Calculated properties

[r2SCAN+rVV10] CrIr3 in No. 221, ruthenium dopant on a chromium site (Ru_Cr), site fraction 1/8 (remark: doubtful): total magnetization of the cell = 11.29 μ_B
[SevenNet-l3i5 (machine-learned potential)] Mg6IrZn in No. 139, copper dopant on a zinc site (Cu_Zn), site fraction 1/9: substitution energy E_sub = -0.19 eV
[SCAN+rVV10] 6R-TaSe2 in No. 160, sodium dopant on a tantalum site (Na_Ta) (site 1 of 2), site fraction 1/8 (remark: doubtful: the cells may differ in a second way, such as a distortion that only some of them made, so their differences needn't come from the stated change): electronic DOS in a window of about ±0.4 eV centered on the Fermi energy = 0.473 states/eV per atom
[r²SCAN] GdCuIn (10-10) surface in No. 189, thickness t = 6.4 Å: work function φ = 3.15 eV
[r²SCAN] HgAsP in No. 160: volume per atom = 26.0 Å^3/atom
[r2SCAN+D3(BJ)-ATM] Ti8C3N2 in C2/m, (110) surface, 5.1 Å film: electronic DOS in a window of about ±0.2 eV centered on the Fermi energy = 0.998 states/eV per atom
[r²SCAN] Ga3Al4N7 in Cm, Si substituting for Ga (site 3 of 3), 1 in 6: substitution energy E_sub = 0.66 eV
[N12] Pt8In in No. 139: formation energy per atom = -0.18 eV per atom